First-principles data

We ran HSE06 on Cd on the Ga site complexed with a Ga vacancy in cubic gallium phosphide (in its lowest form at each charge) (remark: not checked against measurements) and found that its change in formation energy at a hydrostatic volume change of -1.5% (charge -2, Fermi level at the valence band top) is -105 meV, its change in formation energy at a hydrostatic volume change of +1.5% (charge -2, Fermi level at the valence band top) is 83 meV, its change in formation energy at -2% biaxial strain in the (001) plane in the most favourable orientation (charge -2, Fermi level at the valence band top) is -630 meV, its change in formation energy at +2% biaxial strain in the (001) plane in the most favourable orientation (charge -2, Fermi level at the valence band top) is -306 meV, its change in formation energy at -1% strain under uniaxial stress along [110] in the most favourable orientation (charge -2, Fermi level at the valence band top) is -347 meV and its change in formation energy at +1% strain under uniaxial stress along [110] in the most favourable orientation (charge -2, Fermi level at the valence band top) is -97 meV.

When a C atom (bonded to 3 H and C; 1.1 Å above the adsorbate-free surface's top heavy atom; one of 2 alike) of intact adsorbed SiH2(NEt2)2 on dried amorphous SiO2, with strained, exposed Si and 1.4 free OH per nm² (coverage 0.69 per nm²) is calculated with r2SCAN on r2SCAN+rVV10 geometries (remark: one small patch, and a learned potential made the glass; the surface is metastable, as it has a lower form; at best metastable, as a reacted form is lower), the Bader charge of C (ground state) is -0.07 e, the Bader charge of C (with the core hole, counting its charge) is -1.11 e and the adsorbate's gain of Bader electrons with the core hole (which overstates the charge transfer) is 0.05.

We ran r2SCAN on Si on the Hf site complexed with Ti on the Hf site in monoclinic hafnium oxide (charge -1, C1 symmetry, local vibrational mode: the 2nd highest of 3, mainly a stretch of O-Si) and found that its share of the mode's kinetic energy (on an O 1.65 Å from the defect's Si) is 0.52, its share of the mode's kinetic energy (on the defect's Si) is 0.20, its share of the mode's kinetic energy (on an O 1.64 Å from the defect's Si) is 0.11 and its share of the mode's kinetic energy (on an O 1.66 Å from the defect's Si) is 0.10.

We ran r2SCAN on heavily oxygen-doped SiGe (F-43m, 1.5×10²¹ dopant atoms/cm³ on 6.25% of the silicon sites) (ordered alloy, periodic array of neutral dopants, at the undoped r2SCAN lattice, site symmetry mm2, no spin-orbit coupling) (remark: not checked against measurements; the host is distorted throughout the cell; another form is close in energy, and other methods may prefer it; its carriers are neither clearly free nor bound) and found that its shift on doping of the lowest level into which the valence band edge splits is -0.366 eV, its spectral weight of the lowest level into which the valence band edge splits is 15 %, its shift on doping of the second-lowest level into which the valence band edge splits is -0.303 eV, its spectral weight of the second-lowest level into which the valence band edge splits is 27 %, its shift on doping of the third-lowest level into which the valence band edge splits is 0.009 eV and its spectral weight of the third-lowest level into which the valence band edge splits is 27 %.

We ran rev-vdW-DF2 on loss of one O atom from adsorbed CH$_3$C(O)CHC(CH$_2$)O to the surface, forming CH$_3$CCHC(CH$_2$)O* and O*, on Al-terminated NiAl(100) and found that its C-O distance in the transition state (breaking bond) is 2.21 Å, its magnitude of the transition state's imaginary frequency (rigid slab) is 209 cm-1, its net Bader charge on the adsorbate in the transition state is -3.43 e and its zero-point correction to the forward barrier is -0.05 eV.

When an O atom (bonded to 1 Ga and 2 Zn; 2.85 Å from the defect) at interstitial H (charge +1; as a hydroxyl; nearest metals Zn at 2.5 Å, Zn at 2.5 Å, Zn at 2.6 Å, Ga at 3.1 Å and In at 3.6 Å) in amorphous 1:3:6 indium-gallium-zinc oxide is calculated with HSE06 on r2SCAN geometries (remark: such values missed their lab check; a learned potential made the glass; includes a lasting rearrangement of the glass), the quadrupole coupling C_Q of ¹⁷O is 5.22 MHz.

When an oxygen–zirconium divacancy in ordered Hf$_{0.5}$Zr$_{0.5}$O$_2$ (Pc) (on the O site with 1 Hf + 2 Zr neighbours at a mean 2.11 Å, net spin 1 μB at charge -1 and 0 μB at charge -2) is calculated with r2SCAN (remark: one charge is never the lowest (negative U); the carrier changes its orbital on the way; the host also self-traps holes; from an extrapolated curve; such barriers missed their lab check, and real ones can be far lower), the classical capture barrier from the configuration-coordinate curves (hole capture at charge -2) is 0.01 eV.

When La/W co-substituted ZrO$_2$ (monoclinic, P21/c) with cation fractions of 6.25% and 3.12%, respectively (stress-free, one quasi-random Zr29La2WO64 cell) is calculated with r2SCAN (remark: not checked against measurements), the calculated band gap (counting any defect levels) is 2.99 eV.